Calculations on neutral antisite Ag on the Te sublattice (4-fold site) in ScAgTe2 (R3m) (relative to the pure elements, supercell of 28 atoms) with r²SCAN+D3(BJ) yield a ΔE_f of 3.5 eV.

Calculations on a (100)-oriented orthorhombic gadolinium aluminate surface (5.3 Å thick layer) with HSE12s yield a total magnetic moment per atom of 1.4 μB per atom.

With PBEsol, we obtain for a (010)-oriented strontium metavanadate surface (C2/m) (7.3 Å thick layer) a valence band maximum below the vacuum level of 6.4 eV.

Calculations on the (100) surface of TaPt2Ni (Pmmn) (11.0 Å film) with HSE06 yield a workfunction of 4.9 eV.

Calculations on the (11-20) surface of Pb4SnSeTe4 (R-3m) (6.7 Å film) with optB88-vdW yield a workfunction of 4.2 eV.

With HSE06, we obtain for a (110)-oriented ScAg2Zn surface (P4mm) (4.7 Å thick layer) a workfunction of 3.8 eV.

With WC, we obtain for Hf6VSb2 (P-62m) a calculated band-gap energy of 0.0 eV.

Calculations on a neutral Pb vacancy (next to 5 Se and 1 Te) in Pb2Sn8Se5Te5 (P1) (40-atom cell, from the pure elements) with SevenNet-l3i5 (machine-learned potential) yield a ΔE_f of 0.8 eV.

With mBEEF, we obtain for Rh at the Fe position in LiLa2FeO6 (R-3) (1-in-4 replacement) (remark: not the ground state; doubtful: it includes the strain energy of another functional's geometry) an energy of substitution of 2.1 eV.

With r²SCAN+SOC, we obtain for Lu substituting for La in SrLaAuIn (F-43m) (1 in 8) an energy of substitution of 0.4 eV.

With r2SCAN, we obtain for a neutral Se-site vacancy (site 2 of 2) in KBiSe2 (R3m) (relative to the pure elements, supercell of 28 atoms) a ΔE_f of 2.4 eV.

With SevenNet-l3i5 (machine-learned potential), we obtain for V5CrPd2 (P-4m2) a K_0 of 193 GPa.